DFT results

K3FrI4 (space group Cmmm, orthorhombic) by PBEsol (remark: without LO-TO splitting) → highest-frequency Γ mode without LO–TO splitting 116 cm^-1
bismuthinite (Bi2S3) (space group Pnma, orthorhombic) by PET-OMat-S+D3(BJ) (machine-learned potential) (remark: without LO-TO splitting) → highest-frequency Γ mode without LO–TO splitting 296 cm^-1
Ca3Sn2PbTe6 (space group C2/m), -0.5% biaxial strain in the (001) plane by HSE06 (remark: without LO-TO splitting) → highest-frequency Γ mode without LO–TO splitting 167 cm^-1
CdBe3Te4 (space group P-43m, cubic), on the lattice of Be3ZnTe4 by PET-OMAD-S (machine-learned potential) (remark: without LO-TO splitting) → highest-frequency Γ mode without LO–TO splitting 501 cm^-1
CuZnAu4Cd2Ba2 (space group C222, orthorhombic) by PBEsol (remark: without LO-TO splitting) → highest-frequency Γ mode without LO–TO splitting 147 cm^-1
Ga2Al2P3As (space group P3m1), on the lattice of Ga2Al2P3Sb by GFN1-xTB (tight binding) (remark: without LO-TO splitting) → highest-frequency Γ mode without LO–TO splitting 366 cm^-1
Zn3CdS4 (space group Amm2) by HISS+SOC (remark: without LO-TO splitting) → highest-frequency Γ mode without LO–TO splitting 359 cm^-1
Zn4Hg2S3Te3 (space group P3m1, trigonal) by PET-OMAD-S (machine-learned potential) (remark: without LO-TO splitting) → highest-frequency Γ mode without LO–TO splitting 316 cm^-1